DFT results

When the band of the Si-O stretch of OH bonded to Si (mixed with the motion of the slab's own bonds; one mode per cell) at the reacting site before the step O-HfCl3* + H2Se → O-HfCl2(SeH)* + HCl (earlier: HfCl4 binds at O-H and loses Cl as HCl) on α-cristobalite SiO2(101) with 4.9 single silanols per nm² (1.6 nm² cell) is calculated with DFT-PBEsol, the mean length of the bonds involved in the stretch is 1.628 Å.